Calculations on CuTlSb2Te4 (Cmc21) (temperature: 300, doping: 20) with r²SCAN yield a calculated band gap with spin-orbit coupling, negative for an overlap of 0.14 eV.
Calculations on LiZrIrSn (F-43m) (temperature: 300, doping: 20) with r²SCAN's bands with HSE06's correction to the gap (with spin-orbit coupling) yield a calculated band gap with spin-orbit coupling, negative for an overlap of 2.14 eV.
With r²SCAN's bands with HSE06's correction to the gap (with spin-orbit coupling), we obtain for half-Heusler SnRhTa (temperature: 900, doping: 20) a calculated band gap with spin-orbit coupling, negative for an overlap of 1.52 eV.
With r²SCAN's bands with HSE06's correction to the gap (with spin-orbit coupling), we obtain for the rubidium cadmium arsenide RbCd4As3 (P4/mmm) (temperature: 300, doping: 20) a calculated band gap with spin-orbit coupling, negative for an overlap of 0.57 eV.
With r²SCAN's bands with HSE06's correction to the gap (with spin-orbit coupling), we obtain for the rubidium nickel phosphide Rb2NiP2 (Cmcm) (temperature: 300, doping: 20) a calculated band gap with spin-orbit coupling, negative for an overlap of 1.90 eV.
Calculations on Sb2Te2Se (R3m) (temperature: 300, doping: 20) with r²SCAN yield a calculated band gap with spin-orbit coupling, negative for an overlap of 0.04 eV.
With r²SCAN's bands with HSE06's correction to the gap (with spin-orbit coupling), we obtain for the strontium calcium zinc nitride SrCaZn4N4 (P-3m1) (temperature: 300, doping: 20) a calculated band gap with spin-orbit coupling, negative for an overlap of 1.77 eV.
With r²SCAN's bands with HSE06's correction to the gap (with spin-orbit coupling), we obtain for Ag2BaGeS4 (I-42m) (temperature: 300, doping: 20) a calculated band gap with spin-orbit coupling, negative for an overlap of 1.64 eV.
With r²SCAN's bands with HSE06's correction to the gap (with spin-orbit coupling), we obtain for Cs3Ag3Sb2 (R-3m) (temperature: 600, doping: 20) a calculated band gap with spin-orbit coupling, negative for an overlap of 1.81 eV.
Calculations on the Sr-Sn compound Sr2Sn (Fm-3m) (temperature: 300, doping: 20) with r²SCAN's bands with HSE06's correction to the gap (with spin-orbit coupling) yield a calculated band gap with spin-orbit coupling, negative for an overlap of 0.84 eV.